First-principles data

With r²SCAN, we obtain for orthorhombic CaAu4Ge2 [No. 65] a volume of 19.7 Å³ per atom. Calculations on monoclinic La4CoIn [No. 12] with r²SCAN+rVV10 yield a volume of 29.5 Å³ per atom. With r²SCAN+rVV10, we obtain for orthorhombic CuHg2Te3 [No. 44] a volume of 30.7 Å³ per atom. With r²SCAN, we obtain for hexagonal Ti3Pb [No. 194] a volume of 19.0 Å³ per atom. With r²SCAN, we obtain for hexagonal CoRu7 [No. 187] a volume of 13.2 Å³ per atom. With r²SCAN, we obtain for orthorhombic SrCu4Ag [No. 65] a volume of 16.8 Å³ per atom. Calculations on rhombohedral Ba3Pt7B2 [No. 166] with r²SCAN yield a volume of 18.5 Å³ per atom. With r²SCAN, we obtain for Ca7Ga3N2 [Cmmm] a volume of 23.1 Å³ per atom. With r²SCAN, we obtain for HfPtGe [Pnma] a volume of 16.8 Å³ per atom. With r²SCAN, we obtain for tetragonal MnPd6Sb [No. 123] a volume of 15.6 Å³ per atom. Calculations on delafossite YCuO2 [No. 166] with HSE yield a volume of 15.3 Å³ per atom. Calculations on monoclinic Th2NiIr [No. 11] with r²SCAN yield a volume of 22.7 Å³ per atom. Calculations on cubic Ru3Si7 [No. 229] with GGA-PBEsol yield a volume of 14.5 Å³ per atom. Calculations on hexagonal TaNi6In [No. 194] with r²SCAN yield a volume of 12.2 Å³ per atom. Calculations on tetragonal ZnBeTe2 [No. 115] with r²SCAN yield a volume of 25.6 Å³ per atom. With r²SCAN+rVV10, we obtain for orthorhombic Zr3HgO [No. 63] a volume of 17.9 Å³ per atom.